We ran r2SCAN, of the electrons alone on PbICl (space group Pnma) and found that its birefringence Δn is 0.122 and its index of refraction (n) is 2.574.
We ran r2SCAN, of the electrons alone, at long wavelengths on pekovite (SrSi2B2O8) and found that its birefringence Δn is 0.007 and its index of refraction (n) is 1.640. Measurements on it find a refractive index of 1.597 (at 589 nm, least principal value).
We ran r2SCAN, of the electrons alone, at long wavelengths on LiBeF3 (space group Fmmm) and found that its birefringence Δn is 0.015 and its index of refraction (n) is 1.270. Experiment gives LiBeF3 (phase not stated) a refractive index of 1.35.
When wurtzite MgS is calculated with r2SCAN, of the electrons alone, at long wavelengths, the birefringence Δn is 0.023 and the index of refraction (n) is 1.939. In the lab, MgS (Fm-3m) shows a refractive index of 2.268 (at 589 nm, 298 K).
When TlCa2SbTe4 (space group Cmmm) is calculated with r2SCAN, of the electrons alone, at long wavelengths, the birefringence Δn is 0.292 and the index of refraction (n) is 4.134.
When Tl4InBrCl4 (space group R-3m) is calculated with r2SCAN, of the electrons alone, the birefringence Δn is 0.006 and the index of refraction (n) is 2.344.
We ran r2SCAN, of the electrons alone on BiOI (space group C2/m) and found that its birefringence Δn is 0.627 and its index of refraction (n) is 2.548.
When LiAu2I3 (space group Fmmm) is calculated with r2SCAN, of the electrons alone, at long wavelengths, the birefringence Δn is 0.289 and the index of refraction (n) is 2.355.
We ran HSE06, of the electrons alone, at long wavelengths on Cs2Li2TiO4 (space group P-1) and found that its birefringence Δn is 0.024 and its index of refraction (n) is 1.727.
When HgSCN (space group C2/m) is calculated with r2SCAN, of the electrons alone, the birefringence Δn is 0.881 and the index of refraction (n) is 2.172.
When Sb2S3 (space group P21/m) is calculated with r2SCAN, of the electrons alone, at long wavelengths, the birefringence Δn is 0.720 and the index of refraction (n) is 3.268. Experimentally, Sb2S3 (amorphous) has a refractive index of 2.943 (at 800 nm, ellipsometry). Experimentally, Sb2S3 (stibnite, Pnma) has a size of the birefringence of 0.61 (single crystal, at 610 nm, difference of two measured principal indices).